KC$_{3}$O$_{5}$N$_{4}$H (P-1) by r2SCAN → K-site V$_{zz}$ -1.44 ×10²¹ V/m², EFG asymmetry (K) 0.30, magnitude of the K quadrupole coupling constant 2.11 MHz, highest NQR transition frequency for K 1.07 MHz, H-site V$_{zz}$ 2.79 ×10²¹ V/m², EFG asymmetry (H) 0.07
La$_{2}$WN$_{3}$ (Immm) by r2SCAN → La-site V$_{zz}$ 5.55 ×10²¹ V/m², EFG asymmetry (La) 0.47, magnitude of the La quadrupole coupling constant 27.6 MHz, highest NQR transition frequency for La 5.78 MHz, W-site V$_{zz}$ 63.6 ×10²¹ V/m², EFG asymmetry (W) 0.08
Rb2BiHBr6 (Cm) by r²SCAN+rVV10 → Rb-site V$_{zz}$ 1.33 ×10²¹ V/m², EFG asymmetry (Rb) 0.48, magnitude of the Rb quadrupole coupling constant 4.31 MHz, highest NQR transition frequency for Rb 2.24 MHz, Bi-site V$_{zz}$ -6.07 ×10²¹ V/m², EFG asymmetry (Bi) 0.28
BaMgPd$_{2}$ (R-3m) by r2SCAN → Ba-site V$_{zz}$ -12.7 ×10²¹ V/m², EFG asymmetry (Ba) 0.00, magnitude of the Ba quadrupole coupling constant 72.5 MHz, highest NQR transition frequency for Ba 36.2 MHz, Mg-site V$_{zz}$ 2.65 ×10²¹ V/m², EFG asymmetry (Mg) 0.00
Ca$_{2}$RuGaN (P4/mmm) by r2SCAN → Ca-site V$_{zz}$ -3.91 ×10²¹ V/m², EFG asymmetry (Ca) 0.88, magnitude of the Ca quadrupole coupling constant 3.86 MHz, highest NQR transition frequency for Ca 0.758 MHz, Ru-site V$_{zz}$ -16.5 ×10²¹ V/m², EFG asymmetry (Ru) 0.00
Mn$_{2}$Ni$_{2}$GeSi (Pmc2$_{1}$) by r2SCAN → Ge-site V$_{zz}$ 1.53 ×10²¹ V/m², EFG asymmetry (Ge) 0.80, magnitude of the Ge quadrupole coupling constant 7.26 MHz, highest NQR transition frequency for Ge 1.14 MHz, Si-site V$_{zz}$ 0.95 ×10²¹ V/m², EFG asymmetry (Si) 0.34
Mo$_{5}$P$_{4}$ (I4/m) by r2SCAN → P-site V$_{zz}$ -5.37 ×10²¹ V/m², EFG asymmetry (P) 0.77
La3Zn2Al4 (C2/m) by r2SCAN → Zn-site V$_{zz}$ 5.55 ×10²¹ V/m², EFG asymmetry (Zn) 0.13, magnitude of the Zn quadrupole coupling constant 16.4 MHz, highest NQR transition frequency for Zn 4.90 MHz
Mg4PdIn3 (P4/mmm) by r2SCAN → Pd-site V$_{zz}$ 3.77 ×10²¹ V/m², EFG asymmetry (Pd) 0.00, magnitude of the Pd quadrupole coupling constant 60.2 MHz, highest NQR transition frequency for Pd 18.1 MHz
RbNa$_{4}$I$_{5}$ (C2/m) by r²SCAN+rVV10 → Rb-site V$_{zz}$ 1.75 ×10²¹ V/m², EFG asymmetry (Rb) 0.50, magnitude of the Rb quadrupole coupling constant 5.64 MHz, highest NQR transition frequency for Rb 2.93 MHz
Tl$_{2}$CaBr$_{8}$ (C2/m) by r²SCAN+rVV10 → Tl-site V$_{zz}$ -17.3 ×10²¹ V/m², EFG asymmetry (Tl) 0.32, Ca-site V$_{zz}$ -0.50 ×10²¹ V/m², EFG asymmetry (Ca) 0.29, magnitude of the Ca quadrupole coupling constant 0.497 MHz, highest NQR transition frequency for Ca 0.106 MHz
Cs$_{2}$LiCdSb$_{2}$ (Ibam) by r²SCAN+rVV10 → Cs-site V$_{zz}$ -0.99 ×10²¹ V/m², EFG asymmetry (Cs) 0.28, magnitude of the Cs quadrupole coupling constant 0.082 MHz, highest NQR transition frequency for Cs 0.017 MHz, Li-site V$_{zz}$ 0.07 ×10²¹ V/m², EFG asymmetry (Li) 0.81
Ba$_{5}$Si$_{2}$Sb (I4/mcm) by r2SCAN → Si-site V$_{zz}$ 3.43 ×10²¹ V/m², EFG asymmetry (Si) 0.11, Sb-site V$_{zz}$ 7.50 ×10²¹ V/m², EFG asymmetry (Sb) 0.00, magnitude of the Sb quadrupole coupling constant 98.5 MHz, highest NQR transition frequency for Sb 29.6 MHz
Sr2Pd4Sn3Sb (P-4m2) by r2SCAN → Sr-site V$_{zz}$ -0.78 ×10²¹ V/m², EFG asymmetry (Sr) 0.57, magnitude of the Sr quadrupole coupling constant 5.72 MHz, highest NQR transition frequency for Sr 0.928 MHz, Sb-site V$_{zz}$ -18.1 ×10²¹ V/m², EFG asymmetry (Sb) 0.00
Ta$_{2}$Nb$_{3}$Mo$_{2}$ (C2/m) by r2SCAN → Ta-site V$_{zz}$ -0.74 ×10²¹ V/m², EFG asymmetry (Ta) 0.77, magnitude of the Ta quadrupole coupling constant 56.5 MHz, highest NQR transition frequency for Ta 11.4 MHz, Mo-site V$_{zz}$ -1.40 ×10²¹ V/m², EFG asymmetry (Mo) 0.63
RuS$_{3}$O$_{9}$ (Cc) by r2SCAN → Ru-site V$_{zz}$ -10.6 ×10²¹ V/m², EFG asymmetry (Ru) 0.26, magnitude of the Ru quadrupole coupling constant 118 MHz, highest NQR transition frequency for Ru 34.9 MHz
Au$_{2}$SnTe (P2$_{1}$/m) by r²SCAN+rVV10 → Sn-site V$_{zz}$ 17.8 ×10²¹ V/m², EFG asymmetry (Sn) 0.56, Te-site V$_{zz}$ -21.4 ×10²¹ V/m², EFG asymmetry (Te) 0.23
MgCdS$_{2}$ (P-4m2) by r2SCAN → S-site V$_{zz}$ -3.07 ×10²¹ V/m², EFG asymmetry (S) 0.82, magnitude of the S quadrupole coupling constant 5.16 MHz, highest NQR transition frequency for S 2.85 MHz
SnTaS2 (P63/mmc) by r2SCAN → S-site V$_{zz}$ 1.98 ×10²¹ V/m², EFG asymmetry (S) 0.00, magnitude of the S quadrupole coupling constant 3.32 MHz, highest NQR transition frequency for S 1.66 MHz
Cs$_{5}$As$_{2}$Br$_{2}$ (Cmce) by r²SCAN+rVV10 → As-site V$_{zz}$ -24.4 ×10²¹ V/m², EFG asymmetry (As) 0.42, magnitude of the As quadrupole coupling constant 183 MHz, highest NQR transition frequency for As 94.3 MHz, Br-site V$_{zz}$ 1.80 ×10²¹ V/m², EFG asymmetry (Br) 0.13
ye'elimite (calcium sulfoaluminate) (I-43m) by r2SCAN → Ca-site V$_{zz}$ 3.66 ×10²¹ V/m², EFG asymmetry (Ca) 0.00, magnitude of the Ca quadrupole coupling constant 3.61 MHz, highest NQR transition frequency for Ca 0.774 MHz, Al-site V$_{zz}$ 0.66 ×10²¹ V/m², EFG asymmetry (Al) 0.00
Ag2MgNiF6 (Fm-3m) by r²SCAN+U → Ag-site V$_{zz}$ 0.00 ×10²¹ V/m², Mg-site V$_{zz}$ 0.00 ×10²¹ V/m², Ni-site V$_{zz}$ 0.00 ×10²¹ V/m², F-site V$_{zz}$ 5.25 ×10²¹ V/m², EFG asymmetry (F) 0.00
Na$_{3}$Li$_{3}$ZnF$_{8}$ (R-3m) by r2SCAN → Na-site V$_{zz}$ -0.98 ×10²¹ V/m², EFG asymmetry (Na) 0.43, magnitude of the Na quadrupole coupling constant 2.45 MHz, highest NQR transition frequency for Na 1.26 MHz, Li-site V$_{zz}$ -0.042 ×10²¹ V/m², EFG asymmetry (Li) 0.20
MgIrB$_{4}$ (Pbam) by r2SCAN → Mg-site V$_{zz}$ 0.40 ×10²¹ V/m², EFG asymmetry (Mg) 0.89, magnitude of the Mg quadrupole coupling constant 1.94 MHz, highest NQR transition frequency for Mg 0.523 MHz
Ba$_{2}$SrWO$_{6}$ (R-3) by r2SCAN → Ba-site V$_{zz}$ 5.54 ×10²¹ V/m², EFG asymmetry (Ba) 0.00, magnitude of the Ba quadrupole coupling constant 31.6 MHz, highest NQR transition frequency for Ba 15.8 MHz, Sr-site V$_{zz}$ 3.46 ×10²¹ V/m², EFG asymmetry (Sr) 0.00
La1 Mg2 Sc1 (P4/mmm, #123) by r2SCAN → La-site V$_{zz}$ -12.2 ×10²¹ V/m², EFG asymmetry (La) 0.00, magnitude of the La quadrupole coupling constant 60.7 MHz, highest NQR transition frequency for La 13.0 MHz, Sc-site V$_{zz}$ 1.29 ×10²¹ V/m², EFG asymmetry (Sc) 0.00
Y$_{2}$NiGa$_{8}$ (P4/mmm) by r2SCAN → Ni-site V$_{zz}$ -1.59 ×10²¹ V/m², EFG asymmetry (Ni) 0.00, magnitude of the Ni quadrupole coupling constant 6.21 MHz, highest NQR transition frequency for Ni 3.11 MHz
LiCeCl$_{5}$ (C2/c) by r²SCAN+rVV10 → Li-site V$_{zz}$ -0.039 ×10²¹ V/m², EFG asymmetry (Li) 0.43, magnitude of the Li quadrupole coupling constant 0.037 MHz, highest NQR transition frequency for Li 0.019 MHz, Ce-site V$_{zz}$ 12.0 ×10²¹ V/m², EFG asymmetry (Ce) 0.32
Rh5GeSi2 (Pbam) by r2SCAN → Ge-site V$_{zz}$ 7.93 ×10²¹ V/m², EFG asymmetry (Ge) 0.31, magnitude of the Ge quadrupole coupling constant 37.6 MHz, highest NQR transition frequency for Ge 6.22 MHz, Si-site V$_{zz}$ 4.37 ×10²¹ V/m², EFG asymmetry (Si) 0.19
As1 Cs2 Li1 S4 (Fddd, #70) by r²SCAN+rVV10 → S-site V$_{zz}$ 21.7 ×10²¹ V/m², EFG asymmetry (S) 0.02, magnitude of the S quadrupole coupling constant 36.4 MHz, highest NQR transition frequency for S 18.2 MHz
K$_{2}$Na$_{3}$I$_{5}$ (C2/m) by r²SCAN+rVV10 → K-site V$_{zz}$ -0.16 ×10²¹ V/m², EFG asymmetry (K) 0.19, magnitude of the K quadrupole coupling constant 0.233 MHz, highest NQR transition frequency for K 0.117 MHz
Sr$_{8}$AsP$_{5}$ (I-4) by r²SCAN+rVV10 → As-site V$_{zz}$ 3.26 ×10²¹ V/m², EFG asymmetry (As) 0.00, magnitude of the As quadrupole coupling constant 24.5 MHz, highest NQR transition frequency for As 12.3 MHz